Computed values

According to r²SCAN, BaLiBiTe3 (P2_1/m, no. 11) has a calculated smallest direct gap of 1.517 eV.

At the HSE06 level, Hg3Zn2S5 (Cm, no. 8) shows a calculated smallest direct gap of 1.291 eV.

At the r²SCAN level, Yb4Sb2O (I4/mmm) (on the lattice of Yb4As2O) (remark: 4f levels left out) shows a calculated smallest direct gap of 0.871 eV.

According to LAK, Al2PAs (P-4m2, no. 115) has a calculated smallest direct gap of 2.227 eV.

According to rSCAN, Ca2Ga2O5 (Ima2, no. 46) has a calculated smallest direct gap of 2.889 eV.

According to HSE06, Sr2SnPtO6 (Fm-3m) has a calculated smallest direct gap of 1.501 eV and a median energy of optical transitions of 8.611 eV.

According to HSE06, BeAg2GeS4 (I-4, no. 82) has a calculated smallest direct gap of 2.757 eV and a median energy of optical transitions of 7.141 eV.

According to TASK, Zn2Ge2AsP2Sb (P1) has a calculated smallest direct gap of 1.283 eV.

At the HSE06+D3 level, SiI3At (Pmn2_1, no. 31) shows a calculated smallest direct gap of 3.344 eV and an orientationally averaged effective hole mass (harmonic average) of 1.231 m_0.

At the r²SCAN0 level, CsInS2 (R-3m, no. 166) shows a calculated smallest direct gap of 4.003 eV.

According to HSE12s, CdZn3S2Se2 (Pmm2, no. 25) has a calculated smallest direct gap of 2.357 eV, an orientationally averaged effective hole mass (harmonic average) of 0.403 m_0, a Voigt–Reuss–Hill shear modulus of 27.31 GPa, an isotropic Young's modulus in the Voigt–Reuss–Hill (VRH) scheme of 71.96 GPa, a Voigt-Reuss-Hill Poisson ratio ν_VRH of 0.317 and a polycrystalline P-wave velocity of 4.599 km/s.

According to PBEsol, YScGa2N4 (I-4m2, no. 119) has a calculated smallest direct gap of 1.422 eV.

According to HSE06@PBE, Tl2SnF6 (Fm-3m, no. 225) has a calculated smallest direct gap of 5.569 eV.

At the PBEsol+D3 level, Cd3Hg2S3Te2 (I-4m2, no. 119) (remark: doubtful: the gap is so narrow that the bands may be crossed or inverted) shows a calculated smallest direct gap of 0.031 eV.

According to GFN1-xTB (tight binding), cubic TiS2 (Fd-3m) (+2.25% shear strain between [001] and [110]) has a calculated smallest direct gap of 0.214 eV.

At the SCAN level, GaBN2 (P-4m2, no. 115) (-1% uniaxial strain along [110]) shows a calculated smallest direct gap of 4.089 eV.